DFT results

[HSE06] cubic Al3Ti, tin incorporated on the aluminum sublattice, 1 in 24 (remark: doubtful): substitution energy = 1.3 eV
[MACE-MPA-0 (machine-learned potential)] AgCu4In in F-43m, neutral indium-on-copper antisite defect, 24-atom cell, from the pure elements: formation energy = 0.4 eV
[r²SCAN] Co6FeMn5 in Cmmm, neutral vacancy on the cobalt sublattice (next to 2 Fe and 6 Mn), 36-atom cell, from the pure elements: formation energy = 2.6 eV
[HSE06] Cd2OSe(110) in Cmc21, 3.6 Å film: theoretical band gap = 2.9 eV
[r²SCAN] Cs2RbGaF6 in Fm-3m, O substituting for F, 1 in 18: lattice constant a = 9.169 Å, mean distance from the doped site to its nearest neighbour = 1.930 Å, change in volume per atom = 0.474 %
[r²SCAN] Ca6PdSb2 in P-62m: lattice constant a = 8.339 Å, lattice constant c = 4.512 Å
[PBEsol] BaRh2Zn(11-20) in R-3m, 11.1 Å film: density of states within about 0.2 eV of the Fermi level = 0.949 states/eV per atom
[r²SCAN] 8H-SiC in P63mc, Ir substituting for Si (site 3 of 4), 12.5% Ir: lattice constant a = 3.073 Å, lattice constant c = 20.67 Å, mean distance from the doped site to its 4 nearest neighbours = 2.042 Å, change in volume per atom = 2.329 %
[PBEsol] BaCl2H2O7 in C2/c: formation energy = -1.0 eV per atom; vs measured: formation enthalpy -1069 kJ/mol (298 K)
[HSE06] Li2Na2O2S2Zr in C2/m: density = 3.036 g/cm³, mean distance to the nearest neighbour = 2.189 Å, lattice constant a = 11.93 Å, lattice constant b = 3.394 Å, lattice constant c = 8.291 Å, β of the conventional cell = 126.3 °
[HSE12s] C4HfMoZr2 in P-1: density of states within about 0.4 eV of the Fermi level = 0.267 states/eV per atom
[WC] AsBiCa2 in P4/mmm (remark: doubtful): density of states within about 0.2 eV of the Fermi level = 0.395 states/eV per atom, mean Fermi velocity = 8.709 10⁵ m/s
[HSE06] YIr2GaSi in P4/nmm, (100) surface, 8.1 Å film: work function = 4.1 eV
[PBEsol] AsRu6Ti5, (001)-oriented film, about 13 Å thick (on the ordered crystal's own axes): work function = 4.7 eV
[HSE06] hexagonal perovskite Ba5O15Ta4, rhenium incorporated on the tantalum sublattice (3-fold site), 1 in 4: net spin moment of the cell = 2 μB, largest spin moment on one atom = 1.483 μB
[PBEsol] Al2Co2Cu3 in R3m: density of states within about 0.2 eV of the Fermi level = 0.758 states/eV per atom, spin polarisation near the Fermi level = -47.85 %, largest spin moment on one atom = 1.677 μB
[r2SCAN+SOC] BaO4Y2 in Fd-3m, rubidium incorporated on the barium sublattice, 1 in 8: theoretical widest gap near the Fermi level = 3.918 eV, theoretical gap between filled and empty levels = 0.000 eV
[r²SCAN] Al7CoNi4Pt2 in Pm: density of states within about 0.4 eV of the Fermi level = 0.389 states/eV per atom, spin polarisation near the Fermi level = -7.98 %, largest spin moment on one atom = 1.027 μB, energy of mixing from Pt2Ni5Al7 and Pt2Co5Al7 in the P2/m structure = 3.944 meV/atom
[SOGGA] tetragonal CsO4Tc(001), 13.9 Å film: electron affinity = 3.4 eV
[r²SCAN] CsSrBr3 in R3c, (11-20) surface, 8.4 Å film: theoretical band gap = 4.9 eV
[LDA] Fe10Si2Zr in C2/m: density of states within about 0.4 eV of the Fermi level = 0.813 states/eV per atom, spin polarisation near the Fermi level = -17.10 %, largest spin moment on one atom = 2.465 μB
[vdW-DF-C09] AgAlCu5Pt in R3m: theoretical band gap = 0.0 eV
[LDA] Hf2MoSi2Ta(100) in Pmn21, 3.5 Å film (remark: doubtful: it includes the strain energy of another functional's geometry): surface energy = 2.8 J/m²
[r²SCAN] FeLa2LiO6 in R-3, tungsten incorporated on the iron sublattice, 1 in 4 (remark: not the ground state; doubtful: the run may have ended in a false, metastable or unconverged electronic or spin state): largest spin moment on one atom = 2.225 μB